DFT results

Compound  System  Functional  Remark  Isotropic ¹⁴N hyperfine coupling a [MHz]  Axial ¹⁴N hyperfine coupling b (A∥ = a + 2b) [MHz]
c-BN  C_B-H_i pair, charge -1, spin 1/2, about Cs symmetry, nucleus: N with 1 C at 1.44 Å and 3 B at 1.53 to 1.61 Å, 1.44 Å from the atom with the most spin, mean of 2 alike  r2SCAN on HSE06 geometries  this charge is never the stable one; in a test radical the isotropic part was over 25% off the all-electron value  10.4  1.81
wurtzite AlN  Hf_Al-Li_Al pair, charge +1, spin 1, about Cs symmetry, nucleus: N with 4 Al at 1.87 to 1.90 Å, 2.91 Å from the atom with the most spin, mean of 2 alike  r2SCAN on HSE06 geometries  in a test radical the isotropic part was over 25% off the all-electron value  2.13  1.54